Calculations on an In atom (bonded to 6 O at 2.10 to 2.24 Å) in amorphous InGaZnO4 (cooled at 3 K/ps) (defect-free, quenched sample 4) with r2SCAN with semicore states (remark: such values missed their lab check, which had only other elements; a learned potential made the glass; the sign means little, as η is near 1) yield a ¹¹⁵In quadrupolar coupling constant C_Q of -146 MHz.